The reaction In-O + HCl → In-Cl + H-O of one molecule with one In-O bond in InGaZnO$_{4}$ in non-crystalline form (at one 2.09 Å bond picked for a low transition state and for a low product, with the attacked In bonded to 5 O, and the leaving O to 1 Zn and 2 In at angles of 93° and 132° to the bond, in the product) was studied in r2SCAN+rVV10 (remark: a learned potential made the glass; other bonds change too; the molecule falls apart with no barrier), where its net Bader charge of the indium atom under attack equals 1.90 e, its Bader charge of the leaving oxygen equals -1.28 e, its Bader effective charge of the Cl atom originating from the molecule equals -0.67 e and its Bader charge q(H) of the transferred atom equals 0.62 e.